DFT results

LiAg<sub>2</sub> in P6/mmm, No. 191 was studied in PBEsol, where its volume equals 16.9 A^3/atom.